Task: estimate the transition-state theory on r2SCAN+rVV10 result for the reaction C11H19O2* + H2 → Hthd + H* at a full inhibitor layer of 2,2,6,6-tetramethyl-3,5-heptanedione (enol) (bound by Hthd → C11H19O2* + ½ H2; 1.3 per nm²) on bare Mo(110) (1.54 nm² cell, gas at 10 Pa) (remark: this method missed its lab check on layers' densities and losses; a bond of the adsorbed molecule is much longer than in the gas; a higher saddle may lie on the way).
Answer: activation energy of the reaction from the adsorbed state, from the local Arrhenius slope at 250 °C 1.07 eV, log10 of the forward prefactor in s⁻¹ at 250 °C, with the adsorbed state as the initial state 12.3 and lg(k/s⁻¹) for the reaction starting from the adsorbed state, 250 °C 2.0

Q: What does transition-state theory on rev-vdW-DF2//r2SCAN+rVV10 give for the reaction [C4H9S]* + Ru(tmm)(CO)3 → [C4H9S]Ru(tmm)(CO)2* + CO (Ru(tmm)(CO)3 = tricarbonyl(trimethylenemethane)ruthenium) at a full inhibitor layer of butanethiol (bound by BuSH → C4H9S* + H*; 0.8 per nm²) on clean, unfunctionalized surface of amorphous HfO2 (1.19 nm² slab cell, gas phase at 10 Pa) (remark: not checked against measurements; an unconfirmed saddle; one patch of a glass that a learned potential made; with estimated vibrations)?
A: The activation energy of the reaction from the adsorbed state, from the local Arrhenius slope at 250 °C is 1.72 eV, the lg(k/s⁻¹) for the reaction starting from the adsorbed state, 250 °C is -3.5, the log10 of the reverse rate constant in s⁻¹ at 250 °C is 4.2 and the log10 of the fraction of impinging molecules that react at 250 °C is -12.1.

Task: estimate the transition-state theory on r2SCAN+rVV10 result for the reaction O-H* + TiCl4 → O-TiCl3* + HCl at a full inhibitor layer of acetylacetone (enol) (bound by Hacac + OH* → C5H7O2* + H2O; 2.0 per nm²), less one molecule per cell, on amorphous TiO2 with 4.1 OH per nm² (1.46 nm² cell, gas at 10 Pa) (remark: not checked against measurements; one patch of a glass that a learned potential made; with estimated vibrations).
Answer: activation energy of the reaction from the adsorbed state, from the local Arrhenius slope at 250 °C 0.59 eV, log10 of the forward prefactor in s⁻¹ at 250 °C, with the adsorbed state as the initial state 13.1, lg(k/s⁻¹) for the reaction starting from the adsorbed state, 250 °C 7.4, log10 of the reverse rate constant in s⁻¹ at 250 °C 9.3, Arrhenius-form activation energy for release of the gaseous product from the surface at 250 °C 0.28 eV and base-10 logarithm of the Arrhenius A factor for release of the gaseous product from the surface, in s⁻¹, at 250 °C 15.2

Task: estimate the transition-state theory on r2SCAN+rVV10 result for the reaction O-H* + Zr(NMe2)4 → O-Zr(NMe2)3* + HNMe2 (Zr(NMe2)4 = tetrakis(dimethylamido)zirconium) on disordered RuO2 layer on Ru(0001), with 3.8 OH per nm² (a model of ruthenium's native oxide) (1.57 nm² cell, gas at 10 Pa) (remark: this method missed its lab check on sticking probabilities; includes a change of the surface's moments; includes a rearrangement of the surface; one patch of a glass that a learned potential made).
Answer: activation energy of the reaction from the adsorbed state, from the local Arrhenius slope at 250 °C 0.05 eV, log10 of the forward prefactor in s⁻¹ at 250 °C, with the adsorbed state as the initial state 12.8 and lg(k/s⁻¹) for the reaction starting from the adsorbed state, 250 °C 12.4

Task: estimate the transition-state theory on optB88-vdW//r2SCAN+rVV10 result for the reaction Ge-H* + Hf(NEtMe)4 → Ge-Hf(NEtMe)3* + HNEtMe (Hf(NEtMe)4 = tetrakis(ethylmethylamido)hafnium) on Si0.5Ge0.5(100)-(2×1) slab with one H adsorbed on each atom of the surface dimers (1.22 nm² slab cell, gas phase at 10 Pa) (remark: r2SCAN+rVV10 missed its lab check on sticking probabilities; crowded by its periodic images; one random arrangement of the alloy).
Answer: activation energy of the reaction from the adsorbed state, from the local Arrhenius slope at 250 °C 0.31 eV, lg(k/s⁻¹) for the reaction starting from the adsorbed state, 250 °C 10.1, log10 of the reverse rate constant in s⁻¹ at 250 °C 12.4 and log10 of the fraction of impinging molecules that react at 250 °C -0.2

Q: What does transition-state theory on optB88-vdW//r2SCAN+rVV10 give for the reaction [C6H5N]H* + AlEt3 → [C6H5N]AlEt2* + C2H6 (AlEt3 = triethylaluminium) at a full inhibitor layer of aniline (bound by aniline → C6H6N* + ½ H2; 2.7 per nm²) on bare W(110) (1.48 nm² cell, gas at 10 Pa) (remark: not checked against measurements; with estimated vibrations)?
A: The activation energy of the reaction from the adsorbed state, from the local Arrhenius slope at 250 °C is 1.15 eV, the lg(k/s⁻¹) for the reaction starting from the adsorbed state, 250 °C is 2.0, the log10 of the reverse rate constant in s⁻¹ at 250 °C is -1.9, the Arrhenius-form activation energy for release of the gaseous product from the surface at 250 °C is 0.48 eV, the 250 °C desorption rate constant of the gaseous product, as log10(k/s⁻¹) is 11.2 and the log10 of the fraction of impinging molecules that react at 250 °C is -4.8.

Q: What does transition-state theory on ωB97M-V//r2SCAN+rVV10 give for the reaction Mo(C6H6)(C6H6·H)* + H2 → Mo(C6H6·H)(H2)* + C6H6 (with the co-reactant's H-H bond parted) on amorphous Ta2O5 with an OH density of 4.7 nm⁻² and an adsorbed O-Mo(C6H6)(C6H6·H)* left by O-H* + Mo(C6H6)2 (1.27 nm² slab cell, gas phase at 10 Pa) (remark: not checked against measurements; a lower path may exist; from a constrained structure, not a true saddle; one patch of a glass that a learned potential made; the slab has a lower form; with estimated vibrations)?
A: The activation energy of the reaction from the adsorbed state, from the local Arrhenius slope at 250 °C is 1.02 eV, the lg(k/s⁻¹) for the reaction starting from the adsorbed state, 250 °C is 1.7 and the log10 of the fraction of impinging molecules that react at 250 °C is -11.8.

Q: What does transition-state theory on r2SCAN+rVV10 give for the reaction HfCp(NMe2)3 → C11H22HfN3* + H* (by C-H scission; HfCp(NMe2)3 = (cyclopentadienyl)tris(dimethylamido)hafnium) on bare WC(0001), ending in W (0.88 nm² cell, gas at 10 Pa) (remark: this method missed its lab check on sticking probabilities; crowded by its periodic images)?
A: The activation energy of the reaction from the adsorbed state, from the local Arrhenius slope at 250 °C is 0.45 eV, the log10 of the forward prefactor in s⁻¹ at 250 °C, with the adsorbed state as the initial state is 13.0, the lg(k/s⁻¹) for the reaction starting from the adsorbed state, 250 °C is 8.7, the log10 of the reverse rate constant in s⁻¹ at 250 °C is -6.2 and the log10 of the fraction of impinging molecules that react at 250 °C is 0.0.